DFT results

Compound & Space group & Functional & Result \\
\hline
Pd6Cu2Sb & C2/m & DFT-r2SCAN & unscreened plasma energy of free electrons 4.49 eV; least unscreened plasma energy over polarisations 4.38 eV; plasmonic quality −ε1/ε2 at 633 nm 0.63; sunlight absorbed by an opaque piece 33 %; daylight through a 10 nm film 30 %; width of hyperbolic range 0.00 eV \\
ZrCuIn & P-62m, No. 189 & DFT-r2SCAN & unscreened plasma energy of free electrons 1.48 eV; least unscreened plasma energy over polarisations 1.37 eV; lowest plasmon 14.09 eV; sunlight absorbed by an opaque piece 45 %; daylight through a 10 nm film 22 %; width of hyperbolic range 0.00 eV \\
Sr$_{4}$LaTe$_{5}$ & I4/mmm, No. 139 & r2SCAN+rVV10 & unscreened plasma energy of free electrons 2.04 eV; least unscreened plasma energy over polarisations 0.70 eV; lowest plasmon 0.94 eV; interband onset 1.14 eV; width of clear window above plasmon 0.21 eV; sunlight absorbed by an opaque piece 78 % \\
Mo$_{2}$CrSi & P4$_{2}$/mmc, No. 131 & DFT-r2SCAN & unscreened plasma energy of free electrons 4.58 eV; lowest plasmon 22.10 eV; sunlight absorbed by an opaque piece 39 %; daylight through a 10 nm film 13 %; width of hyperbolic range 0.00 eV; mean interband ε2 from 800 to 2500 nm 46 \\
La$_{5}$YN$_{5}$ & C2/m, No. 12 & DFT-r2SCAN & unscreened plasma energy of free electrons 3.88 eV; least unscreened plasma energy over polarisations 3.27 eV; lowest plasmon 1.72 eV; width of clear window above plasmon 0.00 eV; sunlight absorbed by an opaque piece 62 %; daylight through a 10 nm film 66 % \\
Ni2Sn3 & P63/mmc & DFT-r2SCAN & unscreened plasma energy of free electrons 5.82 eV; least unscreened plasma energy over polarisations 4.23 eV; lowest plasmon 15.07 eV; sunlight absorbed by an opaque piece 37 %; daylight through a 10 nm film 15 %; width of hyperbolic range 0.00 eV \\
SrAu$_{2}$Ge$_{2}$ & P4/nmm, No. 129 & DFT-r2SCAN & unscreened plasma energy of free electrons 5.01 eV; least unscreened plasma energy over polarisations 4.12 eV; lowest plasmon 12.77 eV; plasmonic quality −ε1/ε2 at 633 nm 0.49; sunlight absorbed by an opaque piece 37 %; daylight through a 10 nm film 37 % \\
V2MnGa & Immm & DFT-r2SCAN & unscreened plasma energy of free electrons 3.30 eV; least unscreened plasma energy over polarisations 2.40 eV; lowest plasmon 18.11 eV; sunlight absorbed by an opaque piece 46 %; daylight through a 10 nm film 16 %; width of hyperbolic range 0.00 eV \\